positive charge carrier (hole) in MgO subjected to +0.6% and 0% strains | HSE with exact exchange tuned to Koopmans' condition for each design | polaron stabilization energy: 0.362 eV | migration energy E_m: 0.0943 eV | residual energy after hole removal: 0.000 eV
h⁺ in Al2O3 (corundum) at −3% and 0% strain | VASP (tuned hybrid, single points) | polaron stabilization energy: 0.571 eV | migration energy E_m: 0.292 eV | optical detrapping energy: 2.48 eV
hole in rutile SnO2 under strains of 0% and −2% | Our DFT code (PBEsol+U) | polaron stabilization energy: 0.913 eV | migration energy E_m: 0.482 eV | optical detrapping energy: 2.40 eV
h⁺ in In2O3 (corundum) at +2% and −3% strain | Our DFT code (PBEsol+U) | polaron stabilization energy: 0.998 eV | migration energy E_m: 0.435 eV | optical detrapping energy: 2.35 eV